DFT results

tetragonal MgCdZn2S4 in No. 111 | r2SCAN | CBM effective mass: 0.21 m_0
MgIn2SnN4 in I-42m | r²SCAN+D3(BJ)-ATM | CBM effective mass: 0.09 m_0
GeSe2O8 in C2/m | r²SCAN+D3(BJ) | CBM effective mass: 0.56 m_0
rhombohedral Ba2AgSb in No. 160 | WC | CBM effective mass: 0.33 m_0
Bi2CrInO6 in R3 | PBEsol | CBM effective mass: 0.75 m_0
tetragonal CaTl2SnSe4 in No. 121 | PBEsol | CBM effective mass: 0.36 m_0
monoclinic YSc2AlN4 in No. 6 | rMS-RPBEl | CBM effective mass: 0.70 m_0
monoclinic Na2In3Br5 in No. 12 | PBEsol (remark: doubtful) | CBM effective mass: 0.42 m_0
triclinic BaSr2NiS2O2 in No. 1 | PBEsol (remark: doubtful: the gap is so narrow that the bands may be inverted) | CBM effective mass: 2.41 m_0
Sn2TiS6 in C2/m | r²SCAN+rVV10 (remark: doubtful) | CBM effective mass: 0.98 m_0
rhombohedral NaSr2InI6 in No. 146 | r2SCAN | CBM effective mass: 0.84 m_0
tetragonal BeMgSnSiP4 in No. 82 | GLLB-SC | CBM effective mass: 0.32 m_0